{"formula": "AlZn2CuS4", "sg": "I-42m, No. 121", "xc": "r2SCAN", "hole polaron mass [m_e]": 1.6}
{"formula": "Li3PS4", "sg": "Pmn21", "xc": "r2SCAN", "hole polaron mass [m_e]": 2.5}
{"formula": "InSc3S6", "sg": "R3, No. 146", "xc": "r2SCAN", "hole polaron mass [m_e]": 1.0}
{"formula": "Sc2ZnGeO6", "sg": "R3, No. 146", "xc": "r2SCAN", "hole polaron mass [m_e]": 5.2}
{"formula": "ScBiSe3", "sg": "R3m, No. 160", "xc": "r2SCAN+rVV10 and r2SCAN", "hole polaron mass [m_e]": 0.94}
{"formula": "In2ZnTe2S2", "sg": "P1, No. 1", "xc": "r2SCAN+rVV10 and r2SCAN", "hole polaron mass [m_e]": 0.49}
{"formula": "ZnCu2SiTeSe3", "sg": "Cm, No. 8", "xc": "r2SCAN", "hole polaron mass [m_e]": 0.46}
{"formula": "chalcopyrite Ga0.5Al0.5As", "xc": "r2SCAN", "hole polaron mass [m_e]": 0.46}
{"formula": "ordered SrTe0.5Se0.25S0.25", "sg": "P2/m, No. 10", "xc": "r2SCAN+rVV10 and r2SCAN", "hole polaron mass [m_e]": 0.97}
{"formula": "AgYSrSe2S", "sg": "Cmcm, No. 63", "xc": "r2SCAN", "hole polaron mass [m_e]": 0.93}
{"formula": "Ca2SrBa3S6", "sg": "C2/m, No. 12", "xc": "r2SCAN+rVV10 and r2SCAN", "hole polaron mass [m_e]": 1.4}
{"formula": "Rb2CuVS4", "sg": "Fddd", "xc": "r2SCAN+rVV10 and r2SCAN", "hole polaron mass [m_e]": 7.3}
{"formula": "Cd2Zn2Te3Se", "sg": "C2", "xc": "r2SCAN+rVV10 and r2SCAN", "hole polaron mass [m_e]": 0.41}
{"formula": "Sr2Si5N8", "sg": "Pmn21, No. 31", "xc": "r2SCAN", "hole polaron mass [m_e]": 3.9}
{"formula": "ordered Cd0.5Zn0.5S", "sg": "Pna21, No. 33", "xc": "r2SCAN", "hole polaron mass [m_e]": 1.5}
{"formula": "LiTlO2", "sg": "I41/amd", "xc": "r2SCAN", "hole polaron mass [m_e]": 3.6}
{"formula": "SnZn2Se4", "sg": "I-42m, No. 121", "xc": "r2SCAN+rVV10 and r2SCAN", "hole polaron mass [m_e]": 0.83}
{"formula": "WScN3", "sg": "P21/m, No. 11", "xc": "r2SCAN", "hole polaron mass [m_e]": 3.6}
{"formula": "Ti2Y2O7", "sg": "C2/m, No. 12", "xc": "r2SCAN", "hole polaron mass [m_e]": 7.2}
{"formula": "PtCa8N4", "sg": "F-43m, No. 216", "xc": "r2SCAN", "hole polaron mass [m_e]": 0.56}
{"formula": "ordered Mg0.5Cd0.5Se", "sg": "Cm, No. 8", "xc": "r2SCAN+rVV10 and r2SCAN", "hole polaron mass [m_e]": 1.6}
{"formula": "delafossite AgScO2", "sg": "R-3m", "xc": "r2SCAN", "hole polaron mass [m_e]": 1.5}
{"formula": "ScBi3O6", "sg": "R-3, No. 148", "xc": "r2SCAN", "hole polaron mass [m_e]": 3.2}
{"formula": "ordered CuAlTe0.5Se1.5", "sg": "C2, No. 5", "xc": "r2SCAN", "hole polaron mass [m_e]": 0.70}
{"formula": "orthorhombic InAgS2", "xc": "r2SCAN", "hole polaron mass [m_e]": 1.1}
{"formula": "Bi2Ca2Ba", "sg": "P-3m1, No. 164", "xc": "r2SCAN+rVV10 and r2SCAN", "hole polaron mass [m_e]": 0.74}
{"formula": "ZnTe", "sg": "P63mc, No. 186", "xc": "r2SCAN+rVV10 and r2SCAN", "hole polaron mass [m_e]": 0.78}
{"formula": "BaCu2SnS4", "sg": "P3121", "xc": "r2SCAN", "hole polaron mass [m_e]": 1.1}
{"formula": "α-Zn2V2O7", "sg": "C2/c", "xc": "r2SCAN", "hole polaron mass [m_e]": 6.1}
{"formula": "chalcopyrite CuBS2", "xc": "r2SCAN", "hole polaron mass [m_e]": 1.0}
{"formula": "ordered Mg0.2Cd0.8Te", "sg": "R3m, No. 160", "xc": "r2SCAN+rVV10 and r2SCAN", "hole polaron mass [m_e]": 0.84}
{"formula": "ordered CdTe0.8S0.2", "sg": "R3m, No. 160", "xc": "r2SCAN+rVV10 and r2SCAN", "hole polaron mass [m_e]": 0.76}